Computed values

HSE06 predicts that Ge migration by the vacancy mechanism in SiC [F-43m] (3C, on Si's site, paired with a vacancy of Si, charge -1, unpaired electrons: 3) (remark: If the spin changes on the way, to 1 unpaired electrons, the barrier in r2SCAN could be as low as 3.52 eV; If the spin changes on the way, to 1 unpaired electrons, the barrier in HSE06 could be as low as 3.47 eV) has a barrier to long-range migration in three dimensions of 3.71 eV and a highest TS energy among impurity hops of 3.46 eV. CCSD(T) embedded in RPA+ gives migration of the gold interstitial in Al₂O₃ (alumina) (θ-phase, q = +1) (remark: this method missed its lab check) a migration energy barrier in the [0 1 0] direction of 0.39 eV. HSE06 gives Ag migration by the interstitial mechanism in InP (zinc-blende, charge +1) an E_mig for diffusion in three dimensions of 0.48 eV. HSE06 gives migration of the nitrogen interstitial in HfO₂ (hafnium oxide) (monoclinic, q = +3) (remark: In earlier runs, with structures that HSE06 relaxed itself, its barrier was 1.56 eV, so r2SCAN's may not suit this or the later methods; this method missed its lab check) an E_mig (within the (1 0 0) plane) of 1.44 eV. CCSD(T) embedded in RPA+ gives vacancy-mediated rubidium self-diffusion in RbI (rubidium iodide) (rock-salt, q = -1) an energy barrier of the shortest elementary jump (5.23 Å) of 0.63 eV. HSE06 gives migration of the germanium interstitial in GaAs (gallium arsenide) (q = +2) a barrier to long-range migration in three dimensions of 1.46 eV. HSE06 gives C migration by the vacancy mechanism in SiO2 [P3221] (α-quartz, on O's site, paired with a vacancy of O, charge -2) (remark: The r2SCAN search in the smaller supercell gave a path whose top lies 0.4 eV above this path's highest saddle in that same cell; In r2SCAN a form with the empty site further from the guest, or the host further rearranged, lies up to 0.8 eV below the lowest compact form; The r2SCAN search in 72 sites also met a path whose top is at only about 4.2 eV; The lowest form's or the saddle's largest moves, in the smaller cell and then in HSE06, add up to over 0.8 Å, so HSE06's value is less sure) an energy barrier for migration along [0 0 1] of 4.41 eV and a highest TS energy among impurity hops of 4.52 eV. CCSD(T) embedded in RPA+ predicts that migration of the nitrogen interstitial in GeO₂ (germanium dioxide) (α-quartz, q = -1) (remark: this method missed its lab check) has an E_mig for diffusion in three dimensions of 1.77 eV. r2SCAN gives migration of the fluorine interstitial in Mo (molybdenum) a barrier to long-range migration in three dimensions of 0.23 eV. HSE06 predicts that Ti migration by the interstitial mechanism in YOF [R-3m] (rhombohedral, charge +2, unpaired electrons: 2) (remark: 1 of the search's elastic bands or relaxations gave no result, which could hide a lower path; r2SCAN's barrier changed by +0.44 eV from the smaller supercell to the larger, so it may not be converged in the cell's size; In r2SCAN the search met a form with two or more host atoms on other elements' sites, 3.8 eV under the path's top) has an E_mig within the (0 0 1) plane of 4.47 eV. r2SCAN predicts that migration of the tantalum interstitial in Ge (germanium) (q = +2, unpaired electrons: 3) has a barrier to long-range migration in three dimensions of 1.34 eV. HSE06 predicts that F migration by the interstitial mechanism in HfSiO4 (zircon-type, charge -1) (remark: In this method r2SCAN's two structures are level within 0.03 eV, so they probably aren't its own minimum and saddle, and its own barrier may be higher; this method missed its lab check) has a migration energy barrier in the [0 0 1] direction of 0.01 eV. RPA+ on HSE06's orbitals gives S migration by the interstitial mechanism in SnO2 (rutile, charge +2) (remark: this method missed its lab check) a migration energy barrier in the [0 0 1] direction of 1.29 eV. r2SCAN gives Co migration by the interstitial mechanism in BN (zinc-blende, charge +1, unpaired electrons: 2) (remark: this method missed its lab check) an E_mig for diffusion in three dimensions of 1.45 eV. HSE06 predicts that migration of the antimony interstitial in Ga₂O₃ (gallium oxide) [C2/m, no. 12] (β-phase, q = +3) has an energy barrier for migration along [0 1 0] of 0.88 eV. HSE06 gives migration of the germanium interstitial in MoS₂ (molybdenum disulfide) [P6₃/mmc, no. 194] (bulk 2H, q = +2) (remark: r2SCAN's barrier changed by -0.16 eV from the smaller supercell to the larger, so it may not be converged in the cell's size) an E_mig within the (0 0 1) plane of 1.26 eV.